Computed values

According to r2SCAN+rVV10, Tl2RhCl6 in No. 148 has a mean Bader charge (Tl) of 0.83 e, a mean Bader charge (Rh) of 1.11 e and a mean Bader charge (Cl) of -0.46 e.

At the r2SCAN level, Mg2CuAu3 in Cmmm shows a nearest neighbours (Cu–Au) of 2.69 Å and a nearest neighbours (Mg–Au) of 2.76 Å.

According to r2SCAN+rVV10, Li2Pb2NpO6 in P-3 has an other spins edge below the valence band top of 0.36 eV and an other spins edge above the conduction band bottom of 0.17 eV.

According to r2SCAN, CaTe2O5 in Pbcn has a formation energy of -1.73 eV/atom.